Computed values

CdB$_{2}$ (space group P6/mmm) by OFR2 → average DOS within approximately ±0.4 eV of the Fermi level 0.242 states/eV per atom
D022 niobium trialuminide (space group I4/mmm), sodium substitutional on aluminum (site 2 of 2), with 3.7% sodium by r²SCAN → average DOS within approximately ±0.4 eV of the Fermi level 0.273 states/eV per atom